Calculated properties

GaN (P63mc) (wurtzite structure, in shear on (0001) along [1-100], other stresses relaxed) was studied in r2SCAN meta-GGA, where its shortest Ga-N distance (among the unstrained crystal's neighbours, at the highest stress) equals 1.9 Å and its longest Ga-N distance (among the unstrained crystal's neighbours, at the highest stress) equals 2.09 Å.
Within r2SCAN+rVV10, Cr(CO)6 adsorbed on the α-quartz SiO2 (0001) surface (9.7 geminal silanols nm⁻²) (coverage 0.70 per nm², intact) (remark: this method missed its lab check) is found to have an adsorption energy (negative if bound) of -0.58 eV.
the gas-phase dissociation C2F5CH=CH2 → CH2CHCF2 + CF3 (parent molecule: 3,3,4,4,4-pentafluoro-1-butene) was studied in PBE0-D3(BJ)//ωB97X-D3(BJ) (remark: not checked against measurements), where its bond dissociation energy at 0 K equals 3.24 eV.
Within r2SCAN ΔSCF, an O atom (bonded to 1 Si at 1.67 Å and 2 Hf at 2.11 to 2.28 Å; bonded to the added Si; 2.0 Å into the monoclinic HfO2(010) from the electrode's outer plane) at Si on Ti's site (0.4 Å outside the electrode's outer plane) in a stack of m-phase HfO2(010) film between TiN(001) contacts with 3.7 added oxygen atoms per square nanometer (remark: atoms' shifts narrowly missed their lab check; one small model of the interface; the shift's zero is unsure by a few tenths of an eV) is found to have a core-level O 1s binding-energy shift (relative to the mean line 3 to 5.5 Å from the metal in the monoclinic HfO2(010) without the defect) of 0.62 eV.
Within r2SCAN+rVV10, polar o-Hf0.5Zr0.5O2 with 6.25% of the cations replaced by Ce (clamped to the polar phase's (001) plane at +1% biaxial strain, in its own lowest orientation, one quasi-random Hf15Zr15Ce2O64 cell) (remark: not checked against measurements) is found to have an energy relative to the polar Pca21 film of -4.5 meV per formula unit.
Within DFT (PBEsol), Ca and Hf co-doped wurtzite GaN (8.33% and 8.33% of cation sites, respectively) (stress-free, one quasi-random Ga40Ca4Hf4N48 cell, lowest unconstrained path found for polarization reversal in 48 formula units) (remark: not checked against measurements) is found to have a switching barrier of 86.6 meV per formula unit.
The reaction C3H9OSi* + H* → C3H10OSi at a full inhibitor layer of (diethylamino)trimethylsilane (bound by SiMe3(NEt2) + H* → SiC3H9* + C4H11N; 2.7 per nm²) on amorphous Al2O3 with 7.2 OH per nm² (1.11 nm² cell) was studied in r2SCAN+rVV10 (remark: one patch of a glass that a learned potential made; the slab has a lower form), where its H-O distance at the transition state (a bond that the reaction forms) equals 1.15 Å, its O-H distance at the transition state (a bond that the reaction breaks) equals 1.28 Å, its O-Al distance at the transition state (a bond that the reaction breaks) equals 1.91 Å, its lower bound on the transition state's imaginary frequency equals 827 cm-1 and its zero-point correction to the activation barrier equals -0.12 eV.
The reaction Zr(HCOO)2* + HCOOH(g) → Zr(HCOO)3* + H* (on O) at a top Zr atom (originally bonded to 6 O) on clean m-ZrO2(-111) (1.33 nm² cell) was studied in RPBE//r2SCAN+rVV10 (remark: not checked against measurements; a state may be metastable), where its reaction energy of the ligand's uptake equals -0.58 eV.
gaseous WCl5(AsH3) (name: (arsine)pentachlorotungsten) was studied in PBE0-D3(BJ)//ωB97X-D3(BJ) (remark: not checked against measurements), where its vertical ionization energy equals 8.23 eV, its adiabatic ionization energy equals 8.02 eV, its vertical electron affinity equals 2.98 eV, its adiabatic electron affinity equals 3.24 eV and its anion vertical detachment energy equals 3.50 eV.
the gas-phase ion-pair formation e⁻ + AlMe(SMe) → AlMe⁺ + SMe⁻ + e⁻ was studied in CCSD(T)//ωB97X-D3(BJ) (remark: not checked against measurements), where its thermochemical threshold energy at 0 K equals 8.33 eV.
An In atom (bonded to 6 O; 3.49 Å from the defect) at an O vacancy holding one H (charge -1; as H on metal; the missing O was bonded to 4 Zn; nearest metals Zn at 1.8 Å, Zn at 1.9 Å, Zn at 2.4 Å, Zn at 2.6 Å and Zn at 3.2 Å) in amorphous indium zinc oxide with an atomic In:Zn ratio of 1:5 was studied in r2SCAN meta-GGA (remark: not checked against measurements; a learned potential made the glass; it may ionize in a larger cell; metals trap two of the electrons, and in HSE06 such forms are almost never as stable as charge +1; without the cell's charged background, about 0.2 eV higher per unit of positive charge; with the core hole its sign may differ), where its initial-state In 1s binding-energy shift (relative to its element's mean in the defect-free film) equals 0.20 eV and its initial-state In 1s binding-energy shift (relative to the same atom without the defect) equals 0.14 eV.
Within r2SCAN meta-GGA, an O atom (bonded to 1 In, 1 Ga and 1 Zn at 1.81 to 2.14 Å) in amorphous InGaZnO_x (In/Ga/Zn molar ratio 3/1/2) (defect-free, quenched sample 3) (remark: such values missed their lab check; a learned potential made the glass) is found to have a quadrupole coupling C_Q of ¹⁷O of 4.99 MHz and a field-gradient asymmetry η of 0.60.